Computed values

vdW-DF-cx gives CsBrF2 (space group No. 166) a harmonic mean of the directional hole effective masses of 2.362 m_e, an isotropic shear modulus μ (Hill approximation) of 11.45 GPa, an E_VRH of 28.91 GPa, an elastic stiffness constant C11 of 32.17 GPa and an elastic stiffness constant C12 of 10.97 GPa.
DFT-PBEsol predicts that Sr2PbS3 (space group No. 164) has a harmonic mean of the directional hole effective masses of 0.439 m_e, an isotropic shear modulus μ (Hill approximation) of 32.72 GPa, an E_VRH of 82.00 GPa, an elastic stiffness constant C11 of 95.37 GPa and an elastic stiffness constant C12 of 28.76 GPa.
DFT-r2SCAN predicts that Ga2AlPAs2 (space group No. 8) has a harmonic mean of the directional hole effective masses of 0.209 m_e, an isotropic shear modulus μ (Hill approximation) of 49.51 GPa, an E_VRH of 122.8 GPa, a Voigt-Reuss-Hill Poisson ratio ν_VRH of 0.240 and a Vickers hardness (empirical model) of 7.475 GPa.
WC gives LiNbRhTl (space group F-43m) a harmonic mean of the directional hole effective masses of 0.306 m_e.
DFT (LDA) gives Mg2CrSO8 (space group No. 38) (remark: doubtful) a harmonic mean of the directional hole effective masses of 1.831 m_e.
HISS gives KRbCrH5 (space group No. 47) (remark: not the ground state) a harmonic mean of the directional hole effective masses of 1.023 m_e, an isotropic shear modulus μ (Hill approximation) of 14.74 GPa, an E_VRH of 35.93 GPa, a maximum phonon frequency at Γ (simulation cell) of 1577 cm^-1, a max. atomic spin moment ms of 2.410 μ_B and a ΔH_mix relative to Rb2CrH5 (P4/mmm) and K2CrH5 (P4/mmm) of 0.013 meV per atom.
mBJ gives Li4HgN2 (space group No. 166) a harmonic mean of the directional hole effective masses of 1.338 m_e.
DFT-r2SCAN predicts that Li2ScBiTe4 (space group No. 10) has a harmonic mean of the directional hole effective masses of 0.265 m_e.
MS1 predicts that ZrTiPdPtSi2 (space group No. 24) has a harmonic mean of the directional hole effective masses of 0.668 m_e and a ΔH_mix relative to ZrTiPt2Si2 (P-4m2) and ZrTiPd2Si2 (P-4m2) of -0.260 meV per atom.
DFT-PBEsol gives Rb2ThPbSeS3 (space group No. 6) (remark: doubtful) a harmonic mean of the directional hole effective masses of 0.584 m_e.
BLYP gives Sr9P5N (space group Cm) a harmonic mean of the directional hole effective masses of 0.863 m_e.
EV93 predicts that YGaO3 (space group No. 161) has a harmonic mean of the directional hole effective masses of 2.394 m_e.
DFT (LDA) predicts that Cs2SrMnI2Br4 (space group No. 139) has a harmonic mean of the directional hole effective masses of 0.945 m_e and a max. atomic spin moment ms of 4.332 μ_B.
AM05 predicts that InAl4PAs4 (space group R3m) has a harmonic mean of the directional hole effective masses of 0.246 m_e.
DFT-r2SCAN gives NaAcPb2SeS3 (space group No. 71) a harmonic mean of the directional hole effective masses of 0.183 m_e, a maximum phonon frequency at Γ (simulation cell) of 218.1 cm^-1 and a ΔH_mix relative to NaAcPb2S4 (I4/mmm) and NaAcPb2Se4 (I4/mmm) of 11.87 meV per atom.
EV93 predicts that MgAl2Se4 (space group No. 121) (remark: doubtful) has a harmonic mean of the directional hole effective masses of 1.062 m_e.
HSE12 gives Pb4Sn2S2TeSe3 (space group C2) (remark: doubtful) a harmonic mean of the directional hole effective masses of 0.123 m_e.
optB88-vdW gives SnHfSi2O7 (space group No. 5) (remark: doubtful) a harmonic mean of the directional hole effective masses of 1.808 m_e.
TASK gives SrZn2O3 (space group Immm) a harmonic mean of the directional hole effective masses of 1.085 m_e.
DFT-PBEsol gives Rb2NaIrO6 (space group No. 225) (remark: doubtful) a harmonic mean of the directional hole effective masses of 2.929 m_e.
vdW-DF2 predicts that NaSrZnBi (space group F-43m) (remark: doubtful) has a harmonic mean of the directional hole effective masses of 0.242 m_e.
SCAN+rVV10 gives ZrHfS3Se (space group No. 156) a harmonic mean of the directional hole effective masses of 0.322 m_e.
DFT-PBEsol gives K2CaTiS4 (space group No. 10) a harmonic mean of the directional hole effective masses of 0.441 m_e, an isotropic shear modulus μ (Hill approximation) of 29.56 GPa, an E_VRH of 73.29 GPa, a Voigt-Reuss-Hill Poisson ratio ν_VRH of 0.240 and a speed of sound (longitudinal, polycrystalline) of 5.679 km/s.
HLE17 gives Lu2C3N6 (space group No. 12) (remark: doubtful) a harmonic mean of the directional hole effective masses of 1.858 m_e.
SCAN+rVV10 gives TlGaSSe (space group No. 12) a harmonic mean of the directional hole effective masses of 0.327 m_e.
r2SCAN+rVV10 predicts that La3H2FCl6 (space group No. 8) (remark: doubtful) has a harmonic mean of the directional hole effective masses of 4.478 m_e.
HLE17 predicts that CsNa2LaI6 (space group R3) (remark: doubtful) has a harmonic mean of the directional hole effective masses of 3.160 m_e.
BLYP gives Mg3SeO2 (space group No. 36) a harmonic mean of the directional hole effective masses of 2.152 m_e.
DFT-r2SCAN predicts that La2YScO6 (space group No. 146) has a harmonic mean of the directional hole effective masses of 1.551 m_e, a maximum phonon frequency at Γ (simulation cell) of 577.6 cm^-1 and a ΔH_mix relative to LaScO3 (R-3) and LaYO3 (R-3) of 6.525 meV per atom.
OFR2 predicts that Sr3CaTa2O9 (space group No. 164) has a harmonic mean of the directional hole effective masses of 1.381 m_e.
optPBE-vdW predicts that GaAl3As2PSb (space group No. 8) has a harmonic mean of the directional hole effective masses of 0.191 m_e, a maximum phonon frequency at Γ (simulation cell) of 373.4 cm^-1 and a ΔH_mix relative to GaAl3P3Sb (R3m) and GaAl3As3Sb (R3m) of 3.237 meV per atom.
DFT-PBEsol predicts that LuAl2N3 (space group No. 44) has a harmonic mean of the directional hole effective masses of 1.582 m_e, an isotropic shear modulus μ (Hill approximation) of 65.92 GPa, an E_VRH of 175.0 GPa, a Voigt-Reuss-Hill Poisson ratio ν_VRH of 0.328 and a speed of sound (longitudinal, polycrystalline) of 6.466 km/s.